- Al4Co2RhRu [I4/mmm, no. 139], +1.5% (001) biaxial strain, out-of-plane dimension fixed: r²SCAN energy relative to the unstrained cell 8.164 meV/atom, mean in-plane stress, positive in tension 6.861 GPa
- TaCrMg2N4 [P2/m, no. 10]: GGA-PBEsol formation energy -1.08 eV per atom
- Pd7Cu [Fm-3m]: BEEF-vdW Poisson's ratio (Hill average) 0.367, longitudinal speed of sound in a polycrystal 4.250 km/s, transverse speed of sound in a polycrystal 1.945 km/s, elastic Debye temperature 262.4 K
- IrY3 [Cmcm, no. 63], at 8 gigapascals: HSE density of states within about 0.2 eV of the Fermi level 0.634 states/eV per atom
- In4P2BiSb [Pmm2]: PET-OMat-S (machine-learned potential) formation energy -0.08 eV per atom
- ZnNiAs [F-43m, no. 216]: HSE density of states within about 0.2 eV of the Fermi level 0.324 states/eV per atom, mean Fermi velocity 9.190 10⁵ m/s
- SnMoTi2 [P42/mmc, no. 131]: r²SCAN formation energy -0.22 eV per atom
- Cu2ThSb2 [P-3m1, no. 164], +2.25% (0001) biaxial strain: r²SCAN lattice constant a 4.520 Å, lattice constant c 6.863 Å, density 8.242 g/cm³, mean distance to the nearest neighbour 2.745 Å, shortest distance from Th to its first shell of neighbours 3.225 Å, longest distance from Th to its first shell of neighbours 3.400 Å
- Ge3Bi2Te6 [R-3m], +5.4% shear strain between [1-100] and [0001]: rev-vdW-DF2 mean electron effective mass 0.12 electron masses
- Ga2Sr3O6 [I4/mmm, no. 139]: MACE-MPA-0 (machine-learned potential) lowest optical phonon at the zone centre (negative if imaginary) 80.24 cm⁻¹
- Sn2CaO5 [C2/c, no. 15]: PBEsol+D3 hole mass (harmonic mean over directions) 2.641 m_e
- Ga2Cr5Ti [P-4m2, no. 115]: r²SCAN density of states within about 0.2 eV of the Fermi level 0.684 states/eV per atom